DFT results

1T-TiSe2 (P-3m1) | r2SCAN+rVV10 | sliding energy barrier 3.14 meV/Å^2 | interlayer sliding barrier (at the harder gap if there are two) 3.14 meV/Å^2
MnO2 (I4/m) | HSE06 | calculated E_gap 3.06 eV [lab value: band gap = 1.3 eV (α)]